Q: What does HSE06 with r2SCAN's spin-orbit shift give for a CdBr2/BiBrTe van der Waals heterostructure?
A: The theoretical bandgap of BiBrTe is 1.41 eV and the theoretical bandgap of CdBr2 is 4.38 eV.

Task: estimate the r2SCAN+rVV10 with HSE06 band edges result for Al(100) [Fm-3m]/SrZn2P2(10-11) [P-3m1] (remark: this method failed a lab check: a barrier's change between two metals on one substrate).
Answer: φBn 0.986 eV and φBp 0.460 eV

Task: estimate the r2SCAN+rVV10 result for the Zr2InN(0001) [P6_3/mmc]/W(111) [Im-3m] interface.
Answer: W_sep 4.09 J/m2, shortest nearest-neighbour distance across the interface 2.62 Å and work function difference (Zr2InN minus W) 0.383 eV

Task: estimate the r2SCAN result for Y2Cr2C3 (space group C2/m).
Answer: modulus of rigidity (G) 78 GPa and Young's modulus (Y) 200 GPa